Within r²SCAN+rVV10, the reaction N-Ti(NEtMe)3* + NH3 → N-Ti(NH2)(NEtMe)2* + HNEtMe (co-reactant's ligand exchange; following N-H* + Ti(NEtMe)4 → N-Ti(NEtMe)3* + HNEtMe; the grafted Ti is bonded to one N of the surface) on TiN(111) where the next N layer is entirely NH (A = 0.93 nm² per surface cell) is found to have a d(Ti-N) of the new bond, product of 1.98 angstrom and a d(H-N) of the new bond, product of 1.02 angstrom.